When a sheet of BiSbTe3 is calculated with HSE06@PBE, the calculated direct gap Eg,dir is 1.425 eV.
When hexagonal SnZnSSe [P-6m2] (P = 4 GPa) is calculated with HSE06@PBE, the calculated direct gap Eg,dir is 0.993 eV.
As measured, MgTiO3 (R-3) has a band gap of 3.7 eV (298 K). When orthorhombic perovskite magnesium metatitanate is calculated with PBEsol, the calculated direct gap Eg,dir is 2.465 eV.
Experiment gives SiC (cubic, F-43m) a smallest direct gap of 6.0 eV (300 K). We ran HSE03 on 6H-carborundum and found that its calculated direct gap Eg,dir is 3.937 eV.
We ran HSE06@PBE on tetragonal Sr2HfSnO6 [I4/m] and found that its calculated direct gap Eg,dir is 6.370 eV.
When orthorhombic Rb2Ni3S4 [Fmmm] (uniaxial strain ε = -0.75% along [010]) is calculated with HSE06, the calculated direct gap Eg,dir is 2.659 eV.
When rhombohedral YAlN2 [R-3m] is calculated with HSEsol, the calculated direct gap Eg,dir is 3.286 eV.
We ran PBE on rhombohedral Li8GeO6 [R-3] and found that its calculated direct gap Eg,dir is 4.284 eV.
When tetragonal ordered Li0.5Cs0.5Br [P4/mmm] is calculated with HSE06@PBE, the calculated direct gap Eg,dir is 4.118 eV.
We ran TPSS on a two-dimensional (2D) nanosheet of Sn2GeSe6 (+6% in-plane biaxial strain) and found that its calculated direct gap Eg,dir is 0.797 eV.
We ran PBE+D3(BJ) on monoclinic CdSnO2 [Pm] and found that its calculated direct gap Eg,dir is 0.974 eV.
As measured, LiCl (rock-salt, Fm-3m) has a band gap of 9.5 eV (approximate). When LiCl [P63mc] is calculated with PBEsol, the calculated direct gap Eg,dir is 5.775 eV.
When trigonal Ge2Sc2Te5 [P-3m1] is calculated with LDA, the calculated direct gap Eg,dir is 0.852 eV.
Measurements on unstrained NaI (Fm-3m) find a band gap of 5.8 eV. We ran LDA on B1 sodium iodide ((001) plane strained biaxially by +1.2%) and found that its calculated direct gap Eg,dir is 3.790 eV.
We ran LDA on rhombohedral ordered Sn0.25Si0.75O2 [R3m] (constrained to the GeSi3O8 lattice) and found that its calculated direct gap Eg,dir is 3.745 eV.
When ScGe2SbS5 [P3m1] is calculated with LDA, the calculated direct gap Eg,dir is 0.723 eV.